DFT results

r2SCAN+rVV10 run on CdF2 (cadmium difluoride) (space group No. 164) finished: theoretical density = 5.99 g/cm3, E_hull (compound itself excluded from the hull) = 140 meV atom⁻¹, E_coh per atom = 3.42 eV atom⁻¹; vs measured: CdF2 (Fm-3m): density = 6.33 g/cm³ (298 K), cohesive energy = 3.32 eV per atom (heats of formation)
r²SCAN run on Ag3Al3(PO4)4 (space group No. 2) finished: mean atomic volume = 11.3 Å3/atom
GGA-PBE run on CsLiZr2S4(0001) surface (space group No. 166) finished: surface energy σ = 0.19 J/m2
r²SCAN run on CaRuP (space group No. 129) finished: magnetic moment per atom = 0.00 Bohr magnetons per atom
r2SCAN+rVV10 run on CsLaS2 (space group No. 166) finished: heat of formation = -2.19 eV atom⁻¹
r2SCAN+rVV10 run on Zr2ReTc (space group No. 225) finished: theoretical density = 11.02 g/cm3, E_hull (compound itself excluded from the hull) = 59 meV atom⁻¹, E_coh per atom = 6.96 eV atom⁻¹, density of states at the Fermi level = 0.73 per eV per atom
r2SCAN+rVV10 run on antiperovskite Ca3SnO (space group Pm-3m), (110) surface finished: E_vac − E_VBM = 1.94 eV
r²SCAN run on YNi2As2 (space group No. 129) finished: theoretical density = 7.45 g/cm3, E_coh per atom = 4.68 eV atom⁻¹, density of states at the Fermi level = 0.34 per eV per atom
r2SCANh run on CeRuC2 (space group No. 38) finished: magnetic moment per atom = 0.00 Bohr magnetons per atom
r²SCAN run on CaGaAlO4 (space group No. 11) finished: heat of formation = -2.87 eV atom⁻¹
Quantum ESPRESSO (PBE, charged gate) run on H|Ge4|CH3 with 5.5×10¹² holes per cm² finished: Stark-effect gap shift ΔE_g = -48 meV, gate electrode voltage = -0.142 V
Our DFT code (PBEsol) run on Si: the Si(001) surface with 2 F and 1 Si added, structure 6e2942 finished: energy difference ΔE with respect to the starting configuration = -2.91 eV